[r2SCAN+rVV10] PbEu2S3 (space group P-3m1): magnetisation = 1.06 T, spin polarisation at Fermi level = 100 %
[DFT (r2SCAN)] CaRh2IrC (space group P4/mmm): site moments (Rh) = 0.08 μB
[DFT (r2SCAN)] Ta2V4Ga3N3 (space group C2/c): states at the Fermi level = 0.43 per eV per atom
[DFT (r2SCAN)] Mg8Cu2In (space group C2/m): unscreened plasma energy of free electrons = 5.88 eV, least unscreened plasma energy over polarisations = 5.44 eV, lowest plasmon = 11.10 eV, plasmonic quality −ε1/ε2 at 633 nm = 1.8, sunlight absorbed by an opaque piece = 16 %, daylight through a 10 nm film = 23 %
[DFT (r2SCAN)] InSnF5 (space group Immm): electron effective mass = 0.66 electron masses
[r2SCAN+rVV10] NbNi2TeSe2 (space group P2_1/m): states at Fermi level with spin-orbit coupling = 0.38 per eV per atom
[DFT (r2SCAN)] Ta2V3Co (space group R-3m): mean Bader basin volume (Ta) = 17.1 Å³, mean Bader basin volume (V) = 12.2 Å³, mean Bader basin volume (Co) = 15.5 Å³
[DFT (r2SCAN)] Mg4Cu2In3 (space group C2/m): wavelength (dip in reflectance) = 740 nm, reflectance (dip in reflectance) = 70 %